Simulation summary

With PBEsol+D3(BJ), we obtain for B2BrI5 (Pm) a theoretical smallest direct gap of 2.459 eV.